Ti (10-10)/RuSi (100) | r2SCAN+rVV10 with HSE06 band edges (remark: this method failed a lab check: a barrier's change between two metals on one substrate) | n-type SBH 0.42 eV | p-type SBH 0.28 eV
Ti3Cu4 on CdS(10-10) | r2SCAN with HSE06 band edges (remark: this method failed its lab check) | n-type SBH 0.08 eV | p-type SBH 2.09 eV
ScSi contact on Si (001), with segregated Ca | r2SCAN with HSE06 band edges (remark: this method failed its lab check) | n-type SBH 0.24 eV | p-type SBH 0.88 eV
Cu15Si4 (100)/Ba2ZrS4 (001) | r2SCAN+rVV10 with HSE06 band edges (remark: this method failed a lab check: a barrier's change between two metals on one substrate) | n-type SBH -0.53 eV | p-type SBH 1.89 eV
Hf2Si contact on ZnO (10-10) | r2SCAN with HSE06 band edges (remark: this method failed its lab check) | n-type SBH -0.13 eV | p-type SBH 2.63 eV
amorphous Hf0.6Ga0.4O1.1N0.47 on InAs | r2SCAN with hybrid band edges (remark: a learned potential made the glass; this method failed its lab check) | conduction band discontinuity (Hf0.6Ga0.4O1.1N0.47 minus InAs) 2.552 eV | valence band discontinuity (barrier for holes from InAs into Hf0.6Ga0.4O1.1N0.47) 1.527 eV
a-Si0.6Al0.4O1.8/4H-SiC insulator-semiconductor interface | r2SCAN with hybrid band edges (remark: a learned potential made the glass; this method failed a lab check: barrier for electrons) | conduction band discontinuity (Si0.6Al0.4O1.8 minus 4H-SiC) 2.058 eV
CaAl2 contact on β-Ga2O3 (100) | r2SCAN with HSE06 band edges (remark: this method failed its lab check) | n-type SBH 0.07 eV | p-type SBH 4.12 eV